crystal  case  functional  remark  initial-state energy (molecule next to the bond) referenced to the free gas and the bare glass [eV]
amorphous organosilicate dielectric (SiCOH) averaging 0.33 methyl groups per silicon atom (simulated as Si30C10O55H30)  reaction Si-CH3 + HF → Si-F + CH4 of one molecule with one Si-CH3 bond, at one 1.83 Å bond picked for a low transition state, with the attacked Si bonded to 3 O and 1 C, and the leaving C to 3 H and 1 Si at angles of 109°, 111° and 113° to the bond  r2SCAN+rVV10  not checked against measurements; the glass is a bond-switching model  -0.31
carbon-doped oxide (SiCOH) with two CH3 for every three Si (amorphous Si27C18O45H54 model)  reaction Si-CH3 + HCl → Si-Cl + CH4 of one molecule with one Si-CH3 bond, at one 1.85 Å bond picked for a low product, with the attacked Si bonded to 3 O and 1 C, and the leaving C to 3 H and 1 Si at angles of 111°, 111° and 111° to the bond  r2SCAN+rVV10  not checked against measurements; the glass is a bond-switching model  -0.28